DFT results

crystal, system, functional, remark, "Pd 3d5/2 BE (vs. EF, one-point calibration to experiment) [eV]", XPS chemical shift of Pd 3d5/2 from the substrate component [eV], Pd 3d5/2 BE shift from the substrate line (initial-state part only) [eV], screening component of the substrate-referenced palladium 3d5/2 binding-energy shift [eV]
clean Pd(111), "surface Pd atom (bonded to 9 Pd, and to Si of the adsorbate; 0.1 Å above the adsorbate-free surface's top heavy atom; Pd-Pd 2.70 to 2.85 Å, Pd-adsorbate Si 2.25 Å) beside reacted SiH2Cl2 (split into Cl2Si (on Pd) and 2 × H (on Pd)), coverage = 0.95/nm2", r2SCAN ΔSCF on r2SCAN+rVV10 geometries, "its lab check passed, but had no case like this; other products may be lower", 335.90, 0.81, 0.23, 0.58